Calculated properties

triclinic AcPd4H6 (P1, No. 1) was studied in r2SCAN, where its main component Vzz of the EFG tensor at Ac equals 27.6 ×10²¹ V/m² and its Ac-site field-gradient asymmetry parameter equals 0.39. orthorhombic CaIrSn2 (Cmcm, No. 63) was studied in r2SCAN, where its main component Vzz of the EFG tensor at Ca equals -3.42 ×10²¹ V/m², its Ca-site field-gradient asymmetry parameter equals 0.88, its Ca quadrupolar coupling magnitude equals 3.37 MHz, its highest NQR transition frequency for Ca equals 0.663 MHz, its main component Vzz of the EFG tensor at Sn equals 15.3 ×10²¹ V/m² and its Sn-site field-gradient asymmetry parameter equals 0.26. NaLiCuH3 (P21/m) was studied in r2SCAN, where its main component Vzz of the EFG tensor at Na equals -1.22 ×10²¹ V/m², its Na-site field-gradient asymmetry parameter equals 0.97, its Na quadrupolar coupling magnitude equals 3.08 MHz, its highest NQR transition frequency for Na equals 1.76 MHz, its main component Vzz of the EFG tensor at Li equals 0.068 ×10²¹ V/m² and its Li-site field-gradient asymmetry parameter equals 0.10. Within r2SCAN, rhombohedral Sc4RuCu2 (R-3m, No. 166) is found to have a main component Vzz of the EFG tensor at Ru of 1.69 ×10²¹ V/m², a Ru-site field-gradient asymmetry parameter of 0.00, a Ru quadrupolar coupling magnitude of 18.8 MHz, a highest NQR transition frequency for Ru of 5.65 MHz, a main component Vzz of the EFG tensor at Cu of -0.59 ×10²¹ V/m² and a Cu-site field-gradient asymmetry parameter of 0.00.